First-principles data

| formula | space group | case | method | remark | result |
|---|---|---|---|---|---|
| BiScO$_4$ | No. 65 | electrons as charge carriers | r2SCAN with spin–orbit coupling | The undoped crystal's own electrons and holes change the coefficient by 10 μV/K or more up to 10¹⁸ per cm³ at 900 K, and the second set's often at heavier doping and lower temperature too. Those values hang on the gap, and on giving electrons and holes the same relaxation time. r2SCAN usually makes a gap too narrow. HSE06 gives these bands a gap of 1.80 eV | highest power factor over relaxation time (300 K) 2.1 ×10¹⁰ W/(m K² s); highest power factor over relaxation time (600 K) 7.8 ×10¹⁰ W/(m K² s); highest power factor over relaxation time (900 K) 17 ×10¹⁰ W/(m K² s) |
| BaAlSiH | No. 156 | hole carriers | r2SCAN with spin–orbit coupling | The undoped crystal's own electrons and holes change the coefficient by 10 μV/K or more up to 10¹⁹ per cm³ at 900 K, and the second set's often at heavier doping and lower temperature too. Those values hang on the gap, and on giving electrons and holes the same relaxation time. r2SCAN usually makes a gap too narrow. HSE06 gives these bands a gap of 1.18 eV | highest power factor over relaxation time (with a coefficient of at least 100 microvolt per K, 300 K) 8.6 ×10¹⁰ W/(m K² s) |